[r²SCAN] amorphous multicomponent oxide with In, Ga and Zn cations in a mole ratio of 4:2:3, O atom (bonded to 3 In and 1 Zn; 3.63 Å from the defect) at an O vacancy with one H 2.2 Å away (charge -1; as H on metal; the missing O was bonded to 2 In and 2 Ga; the metals nearest to the vacant site are In at 1.5 Å, Zn at 1.7 Å, In at 2.3 Å, Ga at 2.8 Å and Ga at 3.7 Å) (remark: such values missed their lab check; a learned potential made the glass; metals trap two of the electrons, and in HSE06 such forms are almost never as stable as charge +1): ¹⁷O quadrupole coupling constant (C_Q) = 2.37 MHz, EFG asymmetry parameter η = 0.31
[LAK on r²SCAN geometries] a-InZnO (In:Zn = 1:2), O atom (bonded to 1 In and 3 Zn; 3.10 Å from the defect) at an O vacancy holding one H (charge -1; as H on metal; the missing O was bonded to 2 In and 2 Zn; nearest metals Zn at 1.9 Å, In at 2.1 Å, Zn at 2.4 Å, In at 2.5 Å and Zn at 2.9 Å) (remark: such values missed their lab check; a learned potential made the glass; it may ionize in a larger cell; metals trap two of the electrons, and in HSE06 such forms are almost never as stable as charge +1; includes a lasting rearrangement of the glass): ¹⁷O quadrupole coupling constant (C_Q) = 3.29 MHz